the bands' velocities (r2SCAN, with PBEsol's spin-orbit correction) run on Ta3Ru2 (R-3m), spin-orbit: if heavy finished: ωp (r2SCAN + SOC correction, if any) = 2.83 eV
the bands' velocities (r2SCAN, with PBEsol's spin-orbit correction) run on Y3Bi2Te (Immm) finished: ωp (r2SCAN + SOC correction, if any) = 3.69 eV
the bands' velocities (r2SCAN, with PBEsol's spin-orbit correction) run on Lu3HfN4 (Pm-3m), spin-orbit: if heavy finished: ωp (r2SCAN + SOC correction, if any) = 4.96 eV
the bands' velocities (r2SCAN, with PBEsol's spin-orbit correction) run on LiCu2Sn (P63/mmc), spin-orbit: if heavy finished: ωp (r2SCAN + SOC correction, if any) = 6.09 eV